Simulation summary

YCuS2 [C2/m]
functional: HSE06 hybrid DFT
theoretical direct band gap: 2.551 eV
isotropic shear modulus μ (Hill approximation): 32.53 GPa
VRH-averaged elastic modulus E: 83.63 GPa
polycrystalline Poisson's ratio ν (Hill average): 0.285
polycrystalline longitudinal elastic wave velocity v_l: 5.007 km s⁻¹
polycrystalline shear wave velocity: 2.744 km s⁻¹